Calculated properties

a free-standing (-101) film of 8 cation layers cut from monoclinic (P21/c) HfO2, at +3% biaxial strain, bare by r2SCAN+rVV10 (remark: not checked against measurements) → σ11 for bulk material strained to match the film (axis 1 along the 5.34 Å in-plane cell edge, tension positive) 12.46 GPa, transverse in-plane stress in an equally strained bulk crystal (⊥ to the cell's 5.34 Å side, tension taken as positive) 10.98 GPa, absolute value of the bulk shear stress τxy at the film's strain (x along the 5.34 Å lattice vector, z along the film normal) 0.01 GPa, surface stress f along the 5.34 Å cell axis (f > 0 for tension) -5.05 N/m, tension-positive surface stress at right angles to the cell's 5.34 Å side 1.41 N/m, shear surface stress along the 5.34 Å cell edge (absolute value) 0.01 N/m